PBEsol gives the (110) surface of NbVO4 (space group I41md) (4.7 Å film) a largest spin moment on one atom of 1.284 μB.

AM05 gives the (11$\bar{2}$0) PtAgCu$_{3}$ surface (space group R3m) (6.8-Å-thick slab) a work function of 4.22 eV.